Q: What does PBE give for a (111) surface slab of PdAl2 (≈14 Å thick, Al → Ge substitution at the outermost Al sites) (remark: doubtful)?
A: The density of states within about 0.2 eV of the Fermi energy is 0.440 states/eV per atom.